{"compound": "bond cleavage in CH2NH* yielding CH2* and NH* on a hexagonal MoSi2(10-11) surface terminated by Si atoms", "method": "harmonic transition-state theory on optB88-vdW//rev-vdW-DF2", "remark": "the same calculation in rev-vdW-DF2 missed its lab check on barriers", "200 °C forward rate constant, log10(k/s⁻¹)": 0.4, "300 °C forward rate constant, log10(k/s⁻¹)": 2.8, "400 °C forward rate constant, log10(k/s⁻¹)": 4.4, "log₁₀(k_−1/s⁻¹), reverse step, per site with θ = 1 for each reacting adsorbate, T = 300 °C": -3.2, "log₁₀ of the surface reaction probability per collision from the gas phase at 300 °C": 0.0}
{"compound": "free-standing ZrO2 slab (parent phase: polar orthorhombic Pca21, orientation: (101), cation layers: 8)", "system": "polar c axis, 1×2 supercell, 3 F⁻ adsorbed on the positive surface and as many O replaced by F on the negative surface per 74 Å² cell", "method": "r²SCAN+rVV10", "remark": "not checked against measurements", "effective coordination number in cation layer 7, counted from the positively polarized surface": 6.5, "effective coordination number in cation layer 8, counted from the positively polarized surface": 5.0}
{"compound": "gas-phase ion-pair formation e⁻ + NMe3 → NMe2⁺ + CH3⁻ + e⁻", "system": "parent molecule: trimethylamine", "method": "r²SCAN-D4//ωB97X-D3(BJ)", "remark": "not checked against measurements; a ground state's spin is unsure; the ion is taken intact, though it has a lower isomer", "thermochemical onset at 0 K [eV]": 11.63}
{"compound": "interstitial O2 molecule in InGaZnO4 (amorphous, low density, 4.75 g/cm³)", "system": "site by a void, relaxed structure for q = 0: triplet O2, zero metal coordination on each O", "method": "DD-PBE0", "remark": "a learned potential made the glass; not checked against measurements, and a related check on crystals missed; one site in one model", "(0/-1) charge transition level below the CBM [eV]": 1.26}
{"compound": "gas-phase dissociative ionization e⁻ + SrMe2 → SrMe⁺ + CH3 + 2 e⁻", "method": "CCSD(T)//ωB97X-D3(BJ)", "remark": "not checked against measurements", "thermochemical onset at 0 K [eV]": 7.13}
{"compound": "otherwise H-covered 4H-SiC(0001) with bilayer steps", "system": "reaction SiH2Cl* + H* → SiH2* + HCl(g) (elimination from an adsorbed fragment; the group's Cl leaves with the other site's H, and its Si atom bonds to that site) at two neighbouring atoms of a step's edge (C-SiH2Cl and C-H), 2.62 nm² cell", "method": "ωB97M-V//r²SCAN+rVV10", "remark": "not checked against measurements; a higher saddle may lie on the way; the reference surface relaxed to a lower form; the saddle covers only part of the step", "activation barrier [eV]": 3.65, "reverse reaction barrier relative to the adsorbed product state [eV]": 0.49}
{"compound": "β-Si3N4(0001) slab carrying 6.0 OH and 6.0 NH surface groups per nm²", "system": "reaction O-H* + Ru(tmm)(CO)3 → O-Ru(CO)3(tmm·H)* (Ru(tmm)(CO)3 = tricarbonyl(trimethylenemethane)ruthenium) at a full inhibitor layer of bis(dimethylamino)dimethylsilane (bound by SiMe2(NMe2)2 + H* → SiC4H12N* + C2H7N; 2.0 per nm²), in-plane cell area 1.50 nm², pressure of the gas 10 Pa", "method": "transition-state theory on HSE06-D3(BJ)//r²SCAN+rVV10", "remark": "not checked against measurements; a structure isn't fully relaxed; from a constrained structure, not a true saddle; the final products' energy is unknown; the slab has a lower form; with estimated vibrations", "log10(r_net / s⁻¹) per site at 150 °C, competing reactions neglected": -45.9, "log10(r_net / s⁻¹) per site at 250 °C, competing reactions neglected": -37.3, "log10(r_net / s⁻¹) per site at 350 °C, competing reactions neglected": -31.4}
{"compound": "wurtzite zinc oxide", "system": "Zn-site Ru (Ru_Zn), in the q = +2 charge state", "method": "r2SCAN", "remark": "such values missed their lab check, which had only other elements", "average change in zinc 2p binding energy from its perfect-crystal value for 3 atoms 3.0 Å from the defect center (initial-state approximation) [eV]": 1.02, "average change in zinc 2p binding energy from its perfect-crystal value for 3 atoms 3.3 Å from the defect center (initial-state approximation) [eV]": 1.03, "zinc 2p initial-state core-level shift (CLS) in binding energy with respect to the pristine crystal, for the one atom with the lower value among 2 inequivalent types 3.4 Å from the center of the defect [eV]": 0.70, "mean Zn 2p BE shift vs. defect-free bulk in the initial-state approximation (3 atoms 3.4 Å from the defect centre, higher-valued of 2 groups at this distance) [eV]": 1.02, "Zn 2p EB(defective) − EB(pristine) in the initial-state picture for an atom 5.3 Å from the defect centre [eV]": 1.56}
{"compound": "hydroxyl-covered (0001) face of alpha-Al2O3 with 15.3 bridged OH groups/nm²", "system": "band of the bend of OH bonded to two Al (the 3rd highest in wavenumber of 4 such; 2 modes per cell) at the reacting site after the step O-H* + Hf(MeCp)2Me(OMe) → O-Hf(MeCp)2(OMe)* + CH4, simulation cell of 1.4 nm²", "method": "r²SCAN+rVV10", "remark": "the product may have lower forms; less sure, as it couples to atoms that were held", "contribution of the assigned motion to the band [%]": 54}
{"compound": "NiAs-type CuSn", "space_group": "P6_3/mmc", "system": "no grain boundaries, completely diffuse surface scattering, orientation average", "method": "PBEsol + a Boltzmann size-effect model", "remark": "not checked against measurements; its bulk resistivity comes from a calculation that missed its lab check", "electrical resistivity as a 5 nm thin film at 295 K [uOhm cm]": 13.6, "electrical resistivity as a 10 nm thin film at 295 K [uOhm cm]": 9.72, "electrical resistivity as a 20 nm thin film at 295 K [uOhm cm]": 7.57, "electrical resistivity as a 50 nm thin film at 295 K [uOhm cm]": 6.22}
{"compound": "copper", "space_group": "Fm-3m", "system": "[010] step on the (100) surface, single-layer height, without reconstruction", "method": "RPBE on rescaled PBEsol geometries", "remark": "not checked against measurements; not resolved from the numerical error", "step interaction parameter A (E_int/L = A/w² for step length L and terrace width w) [meV Å]": 169}
{"compound": "freestanding (111)-oriented nonpolar Pbcn HfO2 thin film with a thickness of 5 cation layers", "system": "indexed with a = 4.9 Å, b = 5.7 Å, c = 5.2 Å, clean slab biaxially strained by +1.5%", "method": "r²SCAN+rVV10", "remark": "not checked against measurements", "mean bond length in cation plane 1 from each surface, averaged over both sides [angstrom]": 2.049, "mean bond length in cation plane 2 from each surface, averaged over both sides [angstrom]": 2.089, "mean bond length in cation plane 3 from each surface, averaged over both sides [angstrom]": 2.088}